Simulation summary

| crystal | space group | method | log moment slope with log volume | hydrostatic bulk modulus [GPa] |
|---|---|---|---|---|
| Ca₃Ag₅F₁₂ | #189 | r²SCAN | -0.03 | 67.2 |